Computed values

DD-r²SCAN gives substitutional Y on the Hf site in monoclinic HfO<sub>2</sub> (total magnetic moment 2 μB for q = +1 and 1 μB for q = 0) (remark: the same atoms are lower as another defect; such values missed their lab check) an effective phonon energy (charge +1, along the +1/0 configuration coordinate) of 25 meV, a relaxation energy (charge 0, from the geometry of charge +1) of 1.19 eV, a Huang Rhys factor (charge 0, from the geometry of charge +1) of 36 and an effective phonon energy (charge 0, along the +1/0 configuration coordinate) of 28 meV.